compound & space group & theory & mean atomic volume [Å3/atom] \\
\hline
BiIn$_5$Se & P-1, no. 2 & r2SCAN & 28.1 \\
CoFeB & P4/mbm, no. 127 & r2SCAN & 8.9 \\
SnCrAuTe$_5$ & P2/m, no. 10 & r2SCAN+rVV10 & 28.9 \\
K6BeSi8 & Pa-3 & r2SCAN & 32.1 \\